Task: estimate the r2SCAN+rVV10 result for the etch step (*Ge)(*GeH)(*Si)SiF + HF(g) → (*Ge)(*GeH)SiF2 + *SiH (HF breaking the Si-Si back bond) on H/Si0.5Ge0.5(100)-(2×1) at a coverage of one H on each dimer atom (attack on the 2.36 Å bond of Si, initial distances to F, Si, Ge and Ge of 1.61, 2.36, 2.40 and 2.46 Å respectively, 1.22 nm² slab cell) (remark: its k-points omit Γ, so the gap may be too wide; one random arrangement of the alloy).
Answer: slab valence band maximum (VBM) including surface states, relative to vacuum, before reaction -5.23 eV and position of the slab's lowest empty level prior to reaction, with the vacuum level set to zero -3.60 eV

Task: estimate the transition-state theory on optB88-vdW//r2SCAN+rVV10 result for the reaction Mo(NtBu)2(NMe2)2 → Mo(NtBu)2(NMe2)* + NMe2* (Mo(NtBu)2(NMe2)2 = bis(tert-butylimido)bis(dimethylamido)molybdenum) at a full inhibitor layer of acetylacetone (enol) (bound by Hacac → C5H7O2* + ½ H2; 3.4 per nm²) on bare TiN(100) (1.78 nm² cell, gas at 10 Pa) (remark: not checked against measurements; from a constrained structure, not a true saddle; its electronic state is in doubt; with estimated vibrations).
Answer: activation energy of the reaction from the adsorbed state, from the local Arrhenius slope at 250 °C 4.22 eV and log10 k_fwd (k_fwd in s⁻¹, adsorbed reactant) at 250 °C -32.1

Task: estimate the r2SCAN meta-GGA result for H_i in a-In-Ga-Zn-O (In:Ga:Zn = 4:2:3) (averaged over the O sites of 1 Ga + 2 Zn type) (remark: a learned potential made the glass; not checked against measurements).
Answer: ΔE relative to the O-site average, q = +1 -0.34 eV

Task: estimate the PBE0-D3(BJ)/SMD//B3LYP-D4 with no outer waters result for the aqueous conversion of [RuO(HO2)(O2)(OH)(H2O)] (trigonal bipyramidal, triplet, ligand bound by 2 O, protonated at O) to [RuO(HO2)2(OH)2] (trigonal bipyramidal, singlet, ligand bound by 2 O, protonated at O ×2) (balanced by liquid water; ligand, in any protonation state: peroxide) (remark: not checked against measurements; a ligand is largely a radical, so the oxidation state is only formal).
Answer: change in standard Gibbs free energy at 25 °C 15.1 kJ/mol

Task: estimate the r2SCAN+rVV10//PBE0-D3(BJ) result for the gas-phase reaction SiF3I → SiF3 + I.
Answer: molar enthalpy of reaction at 298 K 318.7 kJ/mol

Task: estimate the r2SCAN+rVV10//rev-vdW-DF2 result for the reaction Rh(C2H4)2(Cp)* → Rh(cyclo[CCHCHCHCH])(C2H4)2* + H* on Si-terminated MnP-type RhSi(011) (axes b < a < c) (remark: the same calculation in rev-vdW-DF2 missed its lab check).
Answer: activation energy from the adsorbed reactant 0.63 eV and TS energy vs. gas-phase reactant -0.50 eV

Task: estimate the DD-r2SCAN result for an interstitial B atom in diamond (carbon) (lowest-energy structure taken separately for each charge) (remark: a doubtful state).
Answer: Ω_rel at q = 0 11.4 Å^3, minimum dE_f/dε over defect orientations for biaxial tensile strain in the (001) plane, charge state 0 -724 meV/%, largest (most positive or least negative) strain derivative of the formation energy among defect orientations, (001) biaxial tension, q = 0 -346 meV/%, minimum ∂E_form/∂ε over orientations, uniaxial tension along [110] with lateral relaxation, charge state 0 -505 meV/% and dE_f/dε for uniaxial stress ∥ [110] (ε > 0 in tension, q = 0, max. over orientations) -150 meV/%

Q: What does r2SCAN+rVV10 give for a cubic MgO (110) slab model (rock salt, Fm-3m, 16 cation layers, no substrate) (unpassivated) (remark: not checked against measurements)?
A: The average Bader charge per cation in cation layer 7 from each surface, both sides averaged is 1.67 e and the average Bader charge per cation in cation layer 8 from each surface, both sides averaged is 1.67 e.

Task: estimate the PBEsol on HSE06 geometries result for Mg on Si's site next to N on O's site in α-quartz SiO2 in P3221 (charge +2, spin 1/2, about C1 symmetry, nucleus: Si with 4 O at 1.59 to 1.70 Å, 2.71 Å from the atom with the most spin).
Answer: Voronoi spin population of the atom 0.006 electrons

Q: What does rev-vdW-DF2//r2SCAN+rVV10 give for the etch step (*Ge)GeCl3 + *Ge-Cl → *Ge-*Ge + GeCl4(g), where the two that stay were already bonded before the step (GeCl4 leaving, with a neighbour's Cl; once the site has reacted with 2 HCl) on Cl-terminated Ge(100)-(2×1), one Cl per dimer atom (cell area 1.28 nm²) (remark: not checked against measurements; includes the strain of a crowded layer)?
A: The ΔE_rxn before desorption of the products is 0.56 eV.

Task: estimate the r2SCAN+rVV10 result for perovskite SrTiO3 with 1 Zn and 2 Nb both substituting for Ti per 4 formula units (most favorable arrangement found, P1 symmetry, no external stress) (remark: not checked against measurements).
Answer: average Zn–ligand bond length 2.068 Å, length of the shortest bond to any zinc atom 2.046 Å, Zn-site ECoN 6, maximum deviation of zinc from its ideal crystallographic position 0.03 Å and maximum deviation of oxygen from its ideal crystallographic position 0.32 Å

Task: estimate the DD-PBE0 result for hydrogen interstitial in melt-quenched amorphous InGaZnO4 (3 K/ps) (remark: a learned potential made the glass; the activation energy is too high, to judge by measurements).
Answer: σ(Em) for long-range migration from the deepest site, over samples, q = +1 0.19 eV

Task: estimate the r2SCAN meta-GGA result for ZrO2 in the antipolar Pbca phase with Si substituting on 6.25% of cation sites and uncompensated V_O on 1.56% of O sites (zero stress, one Zr30Si2O63 special quasirandom structure (SQS)) (remark: not checked against measurements).
Answer: ΔE relative to the polar Pca2_1 phase 22.3 meV per formula unit

Task: estimate the RPBE result for three-coordinated Si bonded to one Ge, one O and one Si near the interface of HfO2/SiO2 on Si0.5Ge0.5(001) biaxially strained to Si (0.7 Å into the Si0.5Ge0.5 from interface 1, the upper (001) face of Si0.5Ge0.5 against SiO2, total charge 0, reaction: Si• + H2O → Si-OH + H) (remark: one path at one site in one model; the released atom ends up bonded, not free; not checked against measurements).
Answer: forward barrier height 1.77 eV

Task: estimate the HSE06 hybrid DFT result for titanium in place of indium plus added hydrogen close to where amorphous Al2O3 meets the (001) surface of bixbyite-phase In2O3 (3.7 Å deep in bixbyite-phase In2O3, relative to interface 1) (remark: one site in one model; not checked against measurements).
Answer: binding energy (positive if bound) relative to interstitial H 7.3 Å into the bixbyite In2O3 (Fermi level at the VBM of bixbyite In2O3) -0.41 eV, binding energy (positive if bound) relative to interstitial H 7.3 Å into the bixbyite In2O3 (Fermi level at mid-gap of bixbyite In2O3) -0.41 eV and binding energy (positive if bound) relative to interstitial H 7.3 Å into the bixbyite In2O3 (Fermi level at the CBM of bixbyite In2O3) -0.41 eV

Task: estimate the r2SCAN meta-GGA result for Ag incorporated on the Ti sublattice in rutile titanium(IV) oxide (net spin moment: 1 μB for charge 0, 0 μB for charge -1, metastable defect configuration for charge 0) (remark: the spin is unsure; depends on the cell's size; the host also self-traps holes; such energies were too low in their lab check).
Answer: vertical optical ionization energy, hole to the valence band, initial charge state 0 1.03 eV

Q: What does ωB97M-V//ωB97X-D3(BJ) give for gaseous SnMe3(OSiH3) (name: trimethyl(siloxo)tin) (remark: not checked against measurements; the ion is at best metastable)?
A: The vertical electron detachment energy of the anion is 1.73 eV.

Q: What does rev-vdW-DF2 give for RuO4 adsorbed on Mo(110), with half a layer of O in threefold hollows (2×1) (coverage 0.89 per nm², intact) (remark: not checked against measurements; partly dissociated, with a bond stretched by over 18%; at best metastable, as a reacted form is lower in r2SCAN+rVV10; a bond of the surface opens)?
A: The adsorption energy (negative if bound) is -5.82 eV.

Task: estimate the RPBE//rev-vdW-DF2 result for cyclo[CCCH2CHCCCHCH2]* on Ir(211) (remark: the same calculation in rev-vdW-DF2 missed its lab check).
Answer: formation energy relative to CH4(g) and H2(g) 10.45 eV

Task: estimate the HSE06 on r2SCAN geometries result for an O atom (bonded to 2 Ga and 1 Zn; 3.10 Å from the defect) at an O vacancy holding one H (charge -1; as H on metal; the missing O was bonded to 1 In and 2 Ga; nearest metals Ga at 1.9 Å, In at 2.5 Å, Ga at 2.7 Å, In at 3.0 Å and In at 3.6 Å) in amorphous In-Ga-Zn-O (In:Ga:Zn = 1:2:1) (remark: such values missed their lab check; a learned potential made the glass; metals trap two of the electrons, and in HSE06 such forms are almost never as stable as charge +1; includes a lasting rearrangement of the glass).
Answer: ¹⁷O quadrupolar coupling constant C_Q 5.58 MHz

Q: What does CCSD(T)//ωB97X-D3(BJ) give for the gas-phase dissociative ionization e⁻ + SeH(SH) → SeH⁺ + SH + 2 e⁻ (remark: not checked against measurements)?
A: The thermochemical threshold Eth(0 K) is 12.04 eV.

Q: What does B2GP-PLYP-D3(BJ)//ωB97X-D3(BJ) give for gaseous Re(OH) (name: hydroxorhenium) (remark: not checked against measurements)?
A: The IE_v is 7.85 eV, the adiabatic ionization energy (AIE) is 7.80 eV, the VEA is 0.48 eV, the adiabatic electron affinity is 0.68 eV and the vertical electron detachment energy of the anion is 1.05 eV.

Task: estimate the PBE0-D3(BJ)/SMD//B3LYP-D4 result for the cleavage of the Si-N bond in SiF3-NHSiH3 (a Si3N4 model cluster) by aqueous F⁻ (no further explicit waters, etchant at 1 mol/L, associative path) (remark: this method missed its lab check; the change with temperature is unreliable; rough, as its top isn't a saddle; with so few waters the separated reactants lie too high, so the etchant seems too reactive; ωB97M-V's Si-N barriers are far below those from measured etch rates).
Answer: log10(k_Eyring/s⁻¹) per bond at 80 °C with 1 mol/L etchant -19.4

Q: What does rev-vdW-DF2 give for the band of the rock of CH3 bonded to N (mixed with the rock of CH3 bonded to C; the lower in wavenumber of 2 such; 2 modes per cell) at the reacting site after the step Si-H* + Hf(NEtMe)4 → Si-NEtMe* + HfH(NEtMe)3 on Si(100)-(2×1):H with one H bonded to each Si of every dimer (simulation cell of 1.2 nm²) (remark: not checked against measurements; the product may have lower forms)?
A: The absolute IR intensity A per cell (E-field perpendicular to the surface) is 2.1 km/mol.

Task: estimate the HSE06 on r2SCAN+rVV10 geometries result for wurtzite GaN with Lu on 33.3% of the cation sites ((0001) film at -1% biaxial strain, one quasi-random Ga32Lu16N48 cell) (remark: this method missed its lab check).
Answer: calculated energy band gap (counting any defect levels) 3.35 eV

Task: estimate the ωB97M-V//ωB97X-D3(BJ) result for the gas-phase dissociative ionization e⁻ + TiCl3(StBu) → TiCl3 + StBu⁺ (rearranged) + 2 e⁻ (remark: not checked against measurements).
Answer: thermochemical threshold Eth(0 K) 8.80 eV

Q: What does r2SCAN meta-GGA give for oxygen vacancy near the a-HfO2/a-InGa3Zn2O8 interface (0.1 Å from interface 2 in a-HfO2, coordinated by 2 Hf, 1 In and 1 Zn) (remark: one site in one model; one charge is only metastable; not converged with the cell's size; the same calculation in HSE06 missed its lab check)?
A: The thermodynamic transition level ε(+1/0) relative to the valence band maximum of amorphous InGa3Zn2O8 is 1.73 eV.

Q: What does B3LYP-D4/C-PCM give for the second transition state in the aqueous cleavage of the Si-O bond of Si(OH)-O at a corner of the prism Si6O9, on the edge between its two triangles, whose other corners bear H (a cluster model of SiO2) by H3PO4 (3 further explicit waters, etchant at 1 mol/L, associative path; at this point: Si-O breaks and 2 H transfers)?
A: The r(Si–O_leaving) is 1.993 Å and the magnitude of the imaginary vibrational frequency is 512 cm-1.

Task: estimate the r2SCAN+rVV10 result for an inhibitor layer of butanethiol (bound by BuSH + NH2* → C4H9S* + NH3) on a-Si2N2O with NH2, OH and NH surface densities of 1.7, 3.4 and 3.4 nm⁻² (supercell area of 1.18 nm²) (remark: this method missed its lab check on layers' densities and losses; another form might fill its gaps; one patch of a glass that a learned potential made; the slab has a lower form; this layer may not form).
Answer: incremental reaction energy per molecule from 0.8 to 1.7 molecules per nm² -0.15 eV

Task: estimate the rev-vdW-DF2//r2SCAN+rVV10 result for acetylacetone (enol) adsorbed on β-Si3N4(0001) with 6.0 OH and 6.0 NH per nm² (coverage 0.67 per nm², intact) (remark: not checked against measurements; the surface is metastable, as it has a lower form).
Answer: adsorption energy (negative if bound) -0.71 eV

Q: What does HISS give for a regular Si-Si bond near the interface of SiO2 on Si(001) under 1.5% biaxial compression (1.5 Å from interface 1 into the Si, bonds to 1 O and 3 Si) (remark: one site in one model; shallow levels aren't counted; a lower state of another sort isn't counted)?
A: The stable charge state throughout the Si band gap is 0.00 e.

Q: What does ωB97M-V/SMD//B3LYP-D4 give for the aqueous cleavage of the Si-N bond of Si(NHSiH3)3-NH2 (a cluster model of silicon nitride) by NH2OH (by its O) (associative pathway, 3 additional explicit waters, etchant concentration 1 mol/L) (remark: this method missed its lab check)?
A: The electronic energy of the reactant complex relative to the isolated reactants is -44.5 kJ/mol, the ΔE‡_el (separated reactants → TS1, Si-O bond formation) is 6.7 kJ/mol, the electronic energy of the intermediate (IM, adduct) relative to the separated-reactant asymptote is -70.1 kJ/mol, the ΔE(TS2, Si–N cleavage) relative to separated reactants is -45.7 kJ/mol and the electronic energy of the product complex relative to the isolated reactants is -72.3 kJ/mol.